Relaxed structures from a DFT study of Hf on Al's site in Ga7AlAs8 (F-43m)

They can include metastable forms and reference structures, such as a clean host or a free molecule. Learned potentials proposed many of the starting structures, and made any amorphous part.

A periodic cell (Al3As32Ga28Hf, charge -1), relaxed in r2SCAN:
64
Lattice="0 11.3396 0 -11.3396 0 0 0 0 11.3396" pbc="T T T"
Al -0.065 5.758 0.081
Ga -2.732 8.417 0.068
As -7.133 1.323 1.34
As -4.284 4.209 1.342
As -4.189 9.955 1.345
As -1.396 1.429 1.396
As -9.919 4.268 1.356
As -7.063 7.117 1.397
As -9.938 9.894 1.409
As -1.592 6.902 1.588
Ga -5.714 2.754 2.695
Ga -0.07 8.415 2.722
Ga -2.824 0.018 2.826
Ga -11.312 2.853 2.806
Ga -8.527 5.688 2.777
Ga -5.679 8.641 2.751
Ga -8.552 11.329 2.821
Ga -3.597 4.993 3.554
As -7.115 4.202 4.107
As -9.913 1.435 4.239
As -4.238 1.452 4.23
As -9.922 7.102 4.213
As -4.207 7.451 4.244
As -7.103 9.963 4.232
As -1.327 9.968 4.188
As -1.371 4.224 4.26
Hf -5.455 5.65 5.496
Ga -5.651 0.029 5.638
Ga -8.505 2.869 5.631
Ga -11.328 5.687 5.647
Ga -8.478 8.488 5.64
Ga -2.695 2.753 5.693
Ga -2.721 8.669 5.695
Al -11.281 11.33 5.651
As -1.351 1.33 7.132
As -7.068 1.456 7.06
As -4.083 4.18 7.145
As -9.914 4.271 7.071
As -7.1 7.028 7.066
As -1.391 7.119 7.08
As -9.874 9.91 7.067
As -4.236 9.972 7.093
Ga -5.645 8.472 8.448
Ga -8.47 0.005 8.479
Ga -11.313 2.835 8.491
Ga -5.643 2.847 8.506
Ga -8.545 5.691 8.522
Ga -11.306 8.517 8.509
Ga -2.768 5.688 8.551
Ga -2.83 11.327 8.553
As -9.907 1.409 9.902
As -4.242 1.427 9.921
As -7.087 4.271 9.892
As -1.346 4.272 9.938
As -4.223 7.104 9.922
As -7.055 9.9 9.869
As -1.413 9.898 9.938
As -9.95 7.084 9.961
Ga -8.493 2.832 11.304
Ga -2.805 2.848 11.308
Ga -5.663 5.68 11.308
Ga -8.496 8.52 11.312
Ga -11.326 11.329 11.325
Al -5.645 11.313 11.287

A periodic cell (Al3As32Ga28Hf, atomic moments summing to 0.6 μB), relaxed in r2SCAN:
64
Lattice="0 11.3396 0 -11.3396 0 0 0 0 11.3396" pbc="T T T"
Al -5.665 -0.001 0.001
Al -11.335 5.67 0.002
As -7.085 1.408 1.402
As -1.417 1.419 1.41
As -9.931 4.25 1.402
As -4.246 4.256 1.416
As -7.083 7.087 1.417
As -1.401 7.096 1.399
As -9.917 9.921 1.41
As -4.242 9.934 1.403
Ga -8.502 0.001 2.83
Ga -2.831 0.003 2.83
Ga -11.336 2.833 2.828
Ga -5.656 2.807 2.811
Ga -8.53 5.672 2.815
Ga -2.792 5.67 2.809
Ga -11.335 8.508 2.828
Ga -5.669 8.537 2.81
As -9.96 1.376 4.239
As -7.18 4.149 4.189
As -1.408 4.244 4.249
As -9.925 7.092 4.248
As -4.179 7.153 4.19
As -7.092 9.925 4.25
As -1.405 9.933 4.235
As -4.246 1.415 4.252
Ga -8.564 2.773 5.663
Ga -2.799 2.804 5.681
Ga -11.338 5.67 5.664
Hf -5.691 5.655 5.65
Ga -8.531 8.53 5.68
Ga -2.799 8.532 5.667
Ga -5.667 11.338 5.665
Al -0.011 11.322 5.669
As -7.087 1.412 7.082
As -1.384 1.398 7.09
As -9.925 4.25 7.083
As -4.177 4.205 7.134
As -1.405 7.091 7.088
As -7.135 7.157 7.147
As -9.936 9.946 7.089
As -4.242 9.93 7.085
Ga -8.503 0.003 8.503
Ga -2.825 0.007 8.501
Ga -11.33 2.833 8.506
Ga -5.663 2.816 8.514
Ga -8.527 5.674 8.522
Ga -2.8 5.667 8.524
Ga -11.332 8.512 8.502
Ga -5.659 8.535 8.524
As -9.915 1.419 9.923
As -4.251 1.405 9.927
As -1.393 4.249 9.934
As -7.082 4.254 9.914
As -9.936 7.089 9.931
As -4.25 7.084 9.914
As -7.086 9.938 9.93
As -1.416 9.922 9.921
Ga -11.337 0 11.335
Ga -8.497 2.84 11.336
Ga -2.834 2.837 11.33
Ga -5.666 5.67 11.336
Ga -8.499 8.501 11.332
Ga -2.834 8.503 11.334

A periodic cell (Al3As32Ga28Hf, charge -1), relaxed in r2SCAN:
64
Lattice="0 11.3396 0 -11.3396 0 0 0 0 11.3396" pbc="T T T"
Ga -5.669 5.687 -0.001
Ga -2.821 8.515 0.006
Al -5.663 11.327 0.027
As -7.089 1.416 1.397
As -1.419 1.422 1.414
As -9.959 4.274 1.365
As -4.24 4.267 1.402
As -7.102 7.113 1.388
As -1.406 7.087 1.403
As -9.921 9.902 1.387
As -4.254 9.912 1.432
Ga -2.835 0.002 2.834
Ga -11.331 2.841 2.812
Ga -5.666 2.834 2.793
Ga -8.541 5.685 2.761
Ga -2.829 5.69 2.822
Ga -5.664 8.479 2.841
Ga -0.009 8.513 2.82
Ga -8.507 11.319 2.781
As -7.194 4.187 4.145
As -9.971 1.335 4.188
As -1.406 4.268 4.233
As -9.921 7.102 4.24
As -7.079 9.944 4.219
As -4.253 1.437 4.25
As -4.289 7.025 4.277
As -1.44 9.907 4.253
Ga -8.587 2.763 5.597
Ga -8.567 8.617 5.633
Ga -5.674 0.01 5.67
Ga -2.792 2.834 5.661
Ga -0.004 5.688 5.664
Ga -2.855 8.473 5.661
Al -0.033 11.323 5.66
Hf -5.886 5.587 5.891
As -9.963 4.207 7.024
As -7.082 1.444 7.075
As -1.399 1.415 7.085
As -1.394 7.113 7.099
As -4.224 9.944 7.076
As -9.976 9.955 7.106
As -4.137 4.189 7.194
As -7.173 7.385 7.174
Ga -7.755 4.94 7.743
Ga -8.49 0.007 8.486
Ga -11.333 2.845 8.507
Ga -2.761 5.687 8.547
Ga -2.786 11.322 8.503
Ga -5.607 2.769 8.574
Ga -11.258 8.435 8.591
Ga -5.639 8.62 8.567
As -9.771 6.938 9.765
As -9.92 1.416 9.917
As -4.243 7.105 9.921
As -1.391 9.903 9.915
As -4.197 1.34 9.961
As -7.03 4.211 9.955
As -1.367 4.272 9.961
As -7.112 9.957 9.976
Ga -8.508 2.846 11.329
Ga -2.82 2.839 11.326
Al -11.273 5.785 11.272
Ga -8.598 8.434 11.252
Ga -0.001 11.336 11.336

A periodic cell (Al3As32Ga28Hf, charge -1, atomic moments summing to 1.1 μB), relaxed in r2SCAN with forces of up to 0.12 eV/Å left:
64
Lattice="0 11.3396 0 -11.3396 0 0 0 0 11.3396" pbc="T T T"
As -7.079 1.385 1.371
As -1.407 1.414 1.403
As -9.924 4.243 1.388
As -4.244 4.238 1.404
As -7.077 7.081 1.401
As -1.377 7.084 1.372
As -9.911 9.911 1.401
As -4.23 9.931 1.386
Ga -11.33 2.828 2.826
Ga -5.679 2.791 2.802
Ga -8.509 5.649 2.807
Ga -2.788 5.665 2.778
Ga -11.33 8.493 2.823
Ga -5.656 8.525 2.791
Ga -8.496 11.332 2.817
Ga -2.826 11.336 2.825
As -4.153 7.161 4.149
As -9.934 1.383 4.232
As -4.242 1.406 4.238
As -7.137 4.173 4.191
As -1.415 4.238 4.238
As -9.91 7.078 4.231
As -7.08 9.915 4.232
As -1.389 9.93 4.229
Ga -11.333 5.659 5.649
Hf -5.638 5.656 5.636
Ga -8.532 2.79 5.65
Ga -2.806 2.787 5.675
Ga -8.511 8.503 5.667
Ga -2.797 8.525 5.655
Al -11.327 11.318 5.655
Ga -5.659 11.325 5.656
As -7.077 1.404 7.069
As -1.375 1.383 7.076
As -9.918 4.242 7.07
As -4.191 4.172 7.136
As -7.116 7.12 7.113
As -1.401 7.08 7.073
As -9.919 9.928 7.073
As -4.238 9.913 7.078
Ga -11.329 2.826 8.495
Ga -5.653 2.785 8.523
Ga -2.805 5.649 8.506
Ga -8.507 5.657 8.504
Ga -11.326 8.497 8.491
Ga -5.675 8.504 8.51
Ga -8.496 11.333 8.492
Ga -2.826 11.332 8.492
As -9.911 1.408 9.908
As -4.238 1.383 9.933
As -7.07 4.237 9.911
As -1.388 4.244 9.922
As -9.917 7.081 9.911
As -4.234 7.076 9.904
As -7.079 9.93 9.918
As -1.407 9.913 9.907
Ga -8.499 2.826 11.325
Ga -2.829 2.828 11.325
Al -11.317 5.657 11.316
Ga -5.657 5.662 11.326
Ga -8.496 8.494 11.321
Ga -2.828 8.493 11.324
Ga -11.332 11.331 11.328
Al -5.66 11.317 11.325

A periodic cell (Al7As64Ga56Hf, charge -1, atomic moments summing to 1.1 μB), relaxed in r2SCAN:
128
Lattice="-11.3396 0 11.3396 0 11.3396 11.3396 -11.3396 11.3396 0" pbc="T T T"
As -1.418 1.414 1.419
As -4.258 4.248 1.415
As -7.09 7.076 1.418
As -9.924 9.917 1.415
Ga -2.834 5.662 2.835
Ga -5.671 8.5 2.832
Ga -8.508 11.331 2.834
Ga -11.336 14.168 2.838
As -12.733 9.933 4.249
As -4.252 1.41 4.253
As -7.087 4.248 4.257
As -1.415 4.247 4.258
As -9.925 7.078 4.253
As -4.252 7.082 4.253
As -7.087 9.915 4.256
As -9.939 12.729 4.251
Ga -14.162 8.526 5.649
Al -5.672 5.67 5.671
Ga -8.512 8.501 5.672
Ga -2.832 8.5 5.672
Al -11.343 11.338 5.668
Ga -5.672 11.343 5.671
Ga -8.531 14.149 5.657
Ga -14.173 14.166 5.675
Ga -11.33 17.003 5.675
As -7.089 1.408 7.09
As -9.927 4.248 7.085
As -4.258 4.249 7.085
As -12.764 7.084 7.084
As -7.091 7.081 7.09
As -1.417 7.077 7.091
As -15.592 9.917 7.088
As -9.932 9.921 7.086
As -4.257 9.915 7.086
As -12.754 12.748 7.092
As -7.093 12.751 7.091
As -9.918 15.585 7.092
Ga -14.151 5.655 8.529
Ga -8.508 5.662 8.509
Ga -17.031 8.525 8.519
Ga -11.345 8.495 8.5
Ga -5.672 8.501 8.511
Ga -14.18 11.331 8.501
Ga -8.504 11.33 8.503
Ga -2.834 11.332 8.507
Ga -5.66 14.146 8.533
Ga -17.008 14.166 8.509
Ga -11.337 14.174 8.503
Ga -14.171 16.996 8.511
Ga -8.516 17.033 8.514
Ga -11.338 19.838 8.511
As -9.922 1.415 9.922
As -12.74 4.245 9.943
As -7.085 4.247 9.927
As -15.596 7.083 9.917
As -9.924 7.085 9.924
As -4.253 7.078 9.924
As -18.431 9.932 9.948
As -12.76 9.914 9.925
As -7.087 9.92 9.931
As -1.416 9.917 9.923
As -15.588 12.749 9.926
As -9.922 12.749 9.922
As -4.25 12.731 9.94
As -12.75 15.582 9.931
As -7.093 15.585 9.917
As -9.939 18.419 9.941
Al -11.34 5.67 11.341
Ga -14.184 8.494 11.339
Ga -8.5 8.495 11.345
Al -17.011 11.337 11.337
Ga -11.342 11.334 11.342
Al -5.668 11.338 11.342
Ga 0 11.337 11.339
Ga -19.844 14.168 11.346
Ga -14.179 14.175 11.345
Ga -8.503 14.175 11.338
Ga -2.837 14.168 11.338
Al -11.339 17.01 11.338
Ga -5.674 17.003 11.33
Ga -14.169 19.839 11.339
Ga -8.51 19.838 11.341
Ga -17.007 17.003 11.351
As -9.941 4.246 12.741
As -4.247 9.934 12.734
As -18.43 12.727 12.74
As -9.932 15.583 12.749
As -12.737 18.421 12.738
As -12.758 7.082 12.758
As -7.084 7.083 12.763
As -15.597 9.92 12.752
As -9.925 9.914 12.76
As -12.761 12.749 12.761
As -7.091 12.748 12.754
As -15.588 15.586 12.763
Ga -17.025 14.147 14.148
Ga -8.527 5.654 14.153
Ga -11.339 8.494 14.184
Ga -5.649 8.527 14.159
Ga -14.181 11.331 14.18
Ga -8.501 11.331 14.18
Ga -11.345 14.175 14.179
Ga -5.674 14.166 14.174
Ga -14.162 17.035 14.16
Ga -8.512 16.996 14.171
Ga -11.338 19.84 14.169
Ga -14.172 22.67 14.173
As -18.496 15.515 15.524
As -15.548 18.481 15.546
As -9.918 7.082 15.596
As -12.753 9.919 15.597
As -7.087 9.917 15.592
As -9.925 12.75 15.588
As -15.591 12.752 15.59
As -12.764 15.587 15.587
Ga -8.52 8.525 17.03
Al -11.337 11.337 17.01
Ga -14.148 14.146 17.022
Ga -8.508 14.165 17.009
Hf -17.005 16.982 17.012
Ga -11.352 17.003 17.007
Ga -17.009 22.669 17.011
As -9.946 9.933 18.431
As -12.74 12.728 18.429
As -15.519 15.509 18.502
As -18.469 18.479 18.468
Ga -11.345 14.168 19.845
Ga -19.848 22.668 19.849

A periodic cell (Al7As64Ga56Hf, charge +1), relaxed in r2SCAN:
128
Lattice="-11.3396 0 11.3396 0 11.3396 11.3396 -11.3396 11.3396 0" pbc="T T T"
Ga 0.001 0 -0.001
Ga -2.837 2.837 0.006
Ga -5.669 5.67 0.011
Ga -8.502 8.501 0.008
As -1.415 1.418 1.415
As -4.251 4.254 1.423
As -7.085 7.087 1.423
As -9.921 9.924 1.417
Ga -2.836 0.009 2.837
Ga -5.675 2.837 2.835
Ga -0.006 2.837 2.838
Ga -11.33 8.501 2.837
Ga -8.501 11.334 2.838
As -12.743 9.936 4.24
As -9.937 12.742 4.247
As -4.254 1.423 4.253
As -7.084 4.256 4.253
As -1.423 4.254 4.251
As -9.915 7.086 4.254
As -4.254 7.086 4.254
As -7.086 9.916 4.251
Ga -5.67 0.013 5.671
Ga -2.836 2.837 5.674
Ga -11.326 5.667 5.67
Al -5.669 5.671 5.668
Ga -0.011 5.67 5.669
Ga -14.133 8.545 5.689
Ga -8.502 8.505 5.675
Al -11.341 11.338 5.678
Ga -5.668 11.327 5.668
Ga -8.541 14.137 5.688
As -7.087 1.425 7.088
As -9.914 4.251 7.088
As -4.253 4.256 7.083
As -12.743 7.088 7.086
As -7.083 7.086 7.083
As -1.423 7.087 7.085
As -15.592 9.933 7.089
As -9.922 9.924 7.086
As -4.251 9.916 7.086
As -7.086 12.746 7.085
As -12.755 12.758 7.085
As -9.931 15.593 7.088
Ga -8.503 0.009 8.503
Ga -11.334 2.837 8.501
Ga -14.134 5.691 8.544
Ga -8.502 5.678 8.502
Ga -2.835 5.665 8.502
Ga -16.992 8.547 8.547
Ga -11.332 8.512 8.509
Ga -5.675 8.504 8.503
Ga -0.007 8.501 8.502
Ga -14.167 11.348 8.508
Ga -8.508 11.333 8.508
Ga -2.838 11.334 8.501
Ga -5.689 14.137 8.541
Ga -17.001 14.177 8.502
Ga -11.346 14.17 8.508
Ga -8.543 16.995 8.543
As -9.923 1.419 9.923
As -12.742 4.245 9.937
As -7.088 4.251 9.914
As -15.593 7.088 9.932
As -9.921 7.09 9.922
As -4.254 7.086 9.915
As -18.437 9.94 9.939
As -12.756 9.924 9.924
As -7.086 9.924 9.922
As -1.416 9.924 9.921
As -4.247 12.743 9.936
As -15.59 12.758 9.922
As -9.921 12.758 9.921
As -12.755 15.594 9.921
As -7.088 15.594 9.931
As -9.94 18.435 9.94
Ga -8.502 2.837 11.333
Al -11.339 5.682 11.337
Ga -5.669 5.667 11.326
Ga -14.169 8.51 11.345
Ga -8.508 8.512 11.332
Ga -2.837 8.501 11.33
Al -16.998 11.341 11.338
Ga -11.337 11.342 11.337
Al -5.678 11.338 11.34
Ga -14.166 14.169 11.331
Ga -8.508 14.17 11.346
Al -11.342 17.001 11.341
As -9.938 4.245 12.741
As -7.086 7.087 12.744
As -4.24 9.937 12.742
As -18.433 12.742 12.742
As -15.59 15.59 12.746
As -12.743 18.437 12.743
As -12.755 7.089 12.754
As -15.59 9.924 12.754
As -9.923 9.924 12.756
As -12.755 12.754 12.755
As -7.085 12.757 12.755
As -9.921 15.594 12.755
Ga -8.545 5.69 14.133
Ga -5.689 8.546 14.133
Ga -16.99 14.136 14.136
Ga -14.135 16.99 14.135
Ga -14.174 5.678 14.174
Ga -17 8.505 14.174
Ga -11.345 8.51 14.169
Ga -14.168 11.332 14.167
Ga -8.508 11.347 14.167
Ga -11.33 14.169 14.165
Ga -8.502 17.004 14.175
As -18.492 15.529 15.525
As -15.525 18.496 15.524
As -9.933 7.088 15.593
As -12.755 9.924 15.589
As -7.088 9.934 15.592
As -15.591 12.746 15.59
As -9.921 12.757 15.59
As -12.745 15.59 15.589
Ga -14.174 8.505 17
Ga -8.547 8.547 16.993
Al -11.339 11.342 16.998
Ga -14.137 14.137 16.988
Ga -8.502 14.177 17.001
Hf -17.008 17.009 17.008
As -9.94 9.941 18.437
As -12.743 12.743 18.432
As -15.525 15.529 18.491
As -18.491 18.495 18.491

A periodic cell (Al7As64Ga56Hf, charge -1, atomic moments summing to 1.2 μB), relaxed in r2SCAN:
128
Lattice="-11.3396 0 11.3396 0 11.3396 11.3396 -11.3396 11.3396 0" pbc="T T T"
As -1.417 1.414 1.417
As -4.252 4.246 1.418
As -7.088 7.081 1.417
As -9.924 9.918 1.419
Ga -2.834 5.665 2.834
Ga -5.67 8.498 2.836
Ga -8.506 11.335 2.833
Ga -11.339 14.169 2.833
As -4.252 1.413 4.252
As -7.087 4.247 4.255
As -1.418 4.247 4.253
As -9.926 7.082 4.252
As -4.256 7.078 4.256
As -12.743 9.934 4.252
As -7.091 9.916 4.254
As -9.945 12.732 4.252
Al -5.671 5.662 5.672
Ga -14.156 8.519 5.658
Ga -8.507 8.497 5.673
Ga -2.836 8.499 5.67
Al -11.342 11.332 5.676
Ga -5.671 11.335 5.671
Ga -8.528 14.147 5.657
Ga -14.173 14.168 5.671
Ga -11.336 17.003 5.668
As -7.089 1.412 7.089
As -9.926 4.248 7.09
As -4.255 4.247 7.087
As -12.759 7.08 7.091
As -7.086 7.078 7.087
As -1.417 7.081 7.088
As -15.59 9.922 7.088
As -9.924 9.916 7.09
As -4.253 9.917 7.091
As -12.756 12.752 7.088
As -7.087 12.752 7.088
As -9.925 15.585 7.086
Ga -14.152 5.65 8.53
Ga -8.507 5.666 8.506
Ga -17.017 8.52 8.524
Ga -11.341 8.495 8.502
Ga -5.673 8.498 8.507
Ga -14.176 11.336 8.504
Ga -8.502 11.334 8.502
Ga -2.833 11.335 8.506
Ga -5.655 14.146 8.529
Ga -17.011 14.169 8.508
Ga -11.337 14.17 8.503
Ga -14.175 17.003 8.507
Ga -8.532 17.015 8.532
Ga -11.34 19.842 8.507
As -9.925 1.413 9.925
As -12.736 4.247 9.944
As -7.09 4.249 9.925
As -15.591 7.081 9.925
As -9.925 7.082 9.925
As -4.253 7.083 9.926
As -18.429 9.931 9.936
As -12.759 9.915 9.923
As -7.09 9.916 9.924
As -1.419 9.918 9.923
As -9.924 12.749 9.924
As -4.253 12.73 9.946
As -15.595 12.751 9.925
As -12.758 15.584 9.922
As -7.086 15.584 9.925
As -9.945 18.425 9.945
Al -11.34 5.67 11.342
Ga -14.177 8.495 11.341
Ga -8.503 8.496 11.341
Al -17.007 11.329 11.338
Ga -11.341 11.331 11.341
Al -5.676 11.331 11.343
Ga -19.847 14.168 11.341
Ga -14.178 14.171 11.343
Ga -8.503 14.17 11.338
Ga -2.834 14.169 11.338
Ga -17.011 17.005 11.344
Al -11.34 16.997 11.34
Ga -5.668 17.002 11.336
Ga -14.172 19.842 11.34
Ga -8.507 19.841 11.34
Ga -11.34 22.674 11.34
As -9.942 4.247 12.738
As -4.251 9.933 12.743
As -18.43 12.731 12.735
As -12.735 18.425 12.734
As -12.757 7.082 12.758
As -7.091 7.082 12.758
As -15.593 9.915 12.758
As -9.922 9.915 12.76
As -12.76 12.748 12.76
As -7.089 12.752 12.756
As -15.594 15.587 12.756
As -9.923 15.584 12.758
Ga -17.022 14.144 14.148
Ga -14.148 17.019 14.147
Ga -8.528 5.651 14.153
Ga -11.34 8.496 14.178
Ga -5.658 8.518 14.156
Ga -14.182 11.333 14.182
Ga -8.504 11.337 14.176
Ga -11.343 14.172 14.179
Ga -5.671 14.167 14.173
Ga -8.506 17.002 14.175
Ga -11.341 19.841 14.172
Ga -14.172 22.675 14.172
As -18.486 15.524 15.529
As -15.533 18.473 15.533
As -9.925 7.082 15.591
As -12.758 9.916 15.593
As -7.088 9.922 15.589
As -15.596 12.753 15.596
As -9.926 12.751 15.594
As -12.757 15.587 15.595
Ga -8.523 8.52 17.016
Al -11.338 11.329 17.006
Ga -14.148 14.144 17.022
Ga -8.508 14.169 17.01
Hf -17.016 16.998 17.018
Ga -11.344 17.004 17.011
Ga -17.009 22.673 17.009
As -9.935 9.93 18.428
As -12.734 12.73 18.429
As -15.529 15.524 18.487
As -18.495 18.483 18.495
Ga -11.342 14.168 19.847
Ga -19.848 22.674 19.848

A periodic cell (Al7As64Ga56Hf, atomic moments summing to 0.6 μB), relaxed in r2SCAN:
128
Lattice="-11.3396 0 11.3396 0 11.3396 11.3396 -11.3396 11.3396 0" pbc="T T T"
Ga -2.834 2.833 0.003
Ga -5.668 5.668 0.008
Ga -8.505 8.505 0.004
Ga -11.34 11.339 0.003
As -1.42 1.414 1.419
As -4.25 4.249 1.423
As -7.088 7.087 1.422
As -9.92 9.924 1.421
Ga -0.004 2.831 2.835
Ga -8.503 5.665 2.839
Ga -2.835 5.674 2.838
Ga -11.336 8.507 2.838
Ga -5.668 8.505 2.84
Ga -14.174 11.336 2.837
Ga -8.506 11.343 2.839
As -4.253 1.413 4.254
As -7.086 4.249 4.257
As -1.422 4.248 4.252
As -9.92 7.088 4.254
As -4.255 7.085 4.258
As -12.744 9.935 4.253
As -7.09 9.924 4.254
As -9.95 12.735 4.254
Ga -8.504 2.832 5.673
Ga -11.333 5.67 5.675
Al -5.67 5.666 5.672
Ga -0.007 5.667 5.669
Ga -14.147 8.524 5.669
Ga -8.504 8.505 5.675
Ga -2.837 8.505 5.671
Ga -17.008 11.337 5.672
Al -11.343 11.333 5.68
Ga -5.672 11.34 5.673
Ga -8.537 14.145 5.663
Ga -14.176 14.17 5.674
As -7.086 1.412 7.09
As -4.254 4.249 7.088
As -9.92 4.25 7.093
As -12.751 7.086 7.092
As -7.084 7.084 7.086
As -1.42 7.086 7.09
As -15.587 9.924 7.09
As -9.921 9.923 7.092
As -4.254 9.925 7.09
As -12.757 12.753 7.09
As -7.09 12.759 7.086
As -9.934 15.585 7.085
Ga -11.336 2.832 8.51
Ga -14.144 5.666 8.532
Ga -8.504 5.674 8.507
Ga -17.001 8.525 8.53
Ga -11.335 8.504 8.506
Ga -5.673 8.505 8.506
Ga -0.006 8.507 8.507
Ga -19.845 11.337 8.507
Ga -14.173 11.341 8.51
Ga -8.503 11.338 8.505
Ga -2.836 11.343 8.505
Ga -5.668 14.148 8.528
Ga -17.008 14.172 8.508
Ga -11.344 14.171 8.509
Ga -14.177 17.005 8.506
Ga -8.543 16.998 8.54
As -9.921 1.414 9.927
As -12.741 4.25 9.941
As -7.091 4.249 9.923
As -15.589 7.083 9.93
As -9.923 7.088 9.926
As -4.253 7.088 9.924
As -18.428 9.93 9.932
As -12.755 9.92 9.924
As -7.089 9.922 9.924
As -1.421 9.925 9.925
As -4.253 12.741 9.943
As -15.593 12.755 9.926
As -9.923 12.753 9.924
As -12.76 15.589 9.925
As -7.083 15.587 9.93
As -9.942 18.431 9.94
Al -11.341 5.676 11.34
Ga -5.673 5.668 11.338
Ga -14.175 8.505 11.345
Ga -8.503 8.502 11.339
Ga -2.836 8.506 11.341
Al -17.003 11.332 11.338
Ga -11.339 11.337 11.344
Al -5.677 11.335 11.343
Ga -19.846 14.173 11.343
Ga -14.176 14.173 11.342
Ga -8.506 14.171 11.343
Al -11.339 16.999 11.341
As -9.944 4.25 12.742
As -4.253 9.933 12.749
As -18.427 12.737 12.739
As -12.737 18.431 12.741
As -12.757 7.087 12.757
As -7.09 7.082 12.758
As -15.592 9.921 12.761
As -9.922 9.918 12.76
As -12.758 12.754 12.76
As -7.087 12.754 12.758
As -15.598 15.59 12.755
As -9.92 15.59 12.76
Ga -8.536 5.664 14.149
Ga -14.137 17.002 14.143
Ga -11.346 8.506 14.177
Ga -5.67 8.521 14.154
Ga -14.177 11.338 14.18
Ga -8.507 11.342 14.175
Ga -17.011 14.146 14.15
Ga -11.335 14.171 14.176
Ga -5.672 14.171 14.177
As -18.482 15.536 15.537
As -15.524 18.472 15.53
As -9.932 7.084 15.591
As -12.759 9.923 15.595
As -7.088 9.925 15.59
As -15.594 12.756 15.597
As -9.922 12.755 15.597
As -12.745 15.589 15.598
Ga -8.536 8.53 17.006
Al -11.337 11.334 17.005
Ga -14.141 14.144 17.013
Hf -17.016 17.017 17.021
As -9.937 9.934 18.432
As -12.733 12.737 18.431
As -15.529 15.534 18.481
As -18.505 18.488 18.501

A periodic cell (Al3As32Ga28Hf, charge +1), relaxed in r2SCAN:
64
Lattice="0 11.3396 0 -11.3396 0 0 0 0 11.3396" pbc="T T T"
Ga -5.669 5.664 0.005
Al -0.011 5.668 0.016
Ga -2.831 8.509 0.001
Ga -11.338 11.337 0.001
Al -5.671 11.326 0.013
As -7.096 1.404 1.403
As -1.415 1.415 1.416
As -9.931 4.242 1.405
As -4.246 4.248 1.415
As -7.086 7.087 1.411
As -1.415 7.097 1.415
As -9.922 9.919 1.419
As -4.242 9.922 1.418
Ga -8.507 0 2.833
Ga -2.831 0 2.831
Ga -11.335 2.83 2.833
Ga -5.647 2.789 2.796
Ga -8.541 5.688 2.796
Ga -2.807 5.661 2.811
Ga -5.68 8.528 2.811
Ga 0.001 8.506 2.833
As -7.157 4.176 4.168
As -1.407 4.253 4.25
As -4.229 7.109 4.231
As -1.416 9.924 4.241
As -9.946 1.391 4.252
As -4.254 1.404 4.257
As -9.931 7.083 4.255
As -7.087 9.928 4.252
Ga -2.792 2.796 5.643
Ga -8.542 8.543 5.65
Ga -8.546 2.787 5.678
Hf -5.714 5.626 5.71
Ga -11.337 5.665 5.675
Ga -2.806 8.527 5.678
Ga -5.669 11.333 5.676
Al -0.012 11.323 5.67
As -7.084 1.413 7.088
As -1.403 1.403 7.091
As -9.921 4.247 7.092
As -1.407 7.09 7.088
As -9.93 9.935 7.095
As -4.245 9.923 7.093
As -4.162 4.185 7.154
As -7.156 7.17 7.161
Ga -8.506 0.005 8.508
Ga -2.831 0.003 8.509
Ga -11.338 2.831 8.507
Ga -5.673 2.799 8.54
Ga -2.793 5.696 8.543
Ga -11.334 8.508 8.508
Ga -5.648 8.542 8.55
Ga -8.546 5.663 8.552
As -9.925 1.415 9.925
As -4.254 1.394 9.945
As -1.403 4.248 9.936
As -7.085 4.251 9.925
As -9.947 7.087 9.948
As -4.253 7.082 9.935
As -7.095 9.937 9.935
As -1.415 9.921 9.924
Ga -8.506 2.832 11.334
Ga -2.832 2.83 11.336
Ga -8.506 8.506 11.338

A periodic cell (Al3As32Ga28Hf, charge +1), relaxed in HSE06 with forces of up to 0.18 eV/Å left:
64
Lattice="0 11.3396 0 -11.3396 0 0 0 0 11.3396" pbc="T T T"
Al -0.008 5.669 0.005
Al -5.668 11.327 0.005
As -7.09 1.404 1.394
As -1.412 1.418 1.41
As -9.931 4.246 1.394
As -4.242 4.251 1.401
As -7.084 7.093 1.4
As -1.409 7.096 1.409
As -9.918 9.925 1.411
As -4.24 9.926 1.409
Ga -8.505 0.005 2.825
Ga -11.331 2.83 2.824
Ga -5.638 2.792 2.782
Ga -8.543 5.698 2.781
Ga -2.803 5.654 2.802
Ga -11.337 8.512 2.823
Ga -5.682 8.533 2.801
Ga -2.824 11.338 2.823
As -7.168 4.168 4.146
As -9.943 1.393 4.245
As -4.245 1.408 4.243
As -1.401 4.251 4.241
As -9.928 7.09 4.244
As -4.211 7.125 4.213
As -7.084 9.934 4.241
As -1.409 9.926 4.239
Ga -2.783 2.792 5.636
Ga -8.544 8.553 5.635
Ga -5.666 0.001 5.664
Ga -8.547 2.788 5.676
Hf -5.711 5.625 5.71
Ga -11.336 5.67 5.664
Ga -2.801 8.535 5.683
Al -0.007 11.327 5.668
As -7.08 1.414 7.081
As -1.396 1.405 7.09
As -9.922 4.255 7.08
As -1.4 7.092 7.083
As -9.93 9.939 7.091
As -4.244 9.936 7.082
As -4.146 4.169 7.166
As -7.168 7.19 7.167
Ga -8.503 0.008 8.502
Ga -2.824 0.004 8.504
Ga -11.328 2.832 8.502
Ga -5.675 2.789 8.547
Ga -8.547 5.66 8.546
Ga -2.783 5.699 8.543
Ga -11.333 8.512 8.505
Ga -5.636 8.553 8.542
As -9.92 1.416 9.921
As -4.244 1.393 9.941
As -1.395 4.245 9.928
As -7.081 4.255 9.922
As -9.942 7.093 9.941
As -4.246 7.09 9.929
As -7.091 9.94 9.928
As -1.411 9.925 9.92
Ga -11.336 0 11.337
Ga -8.502 2.833 11.328
Ga -2.825 2.831 11.329
Ga -5.665 5.669 11.337
Ga -8.505 8.512 11.33
Ga -2.824 8.511 11.336
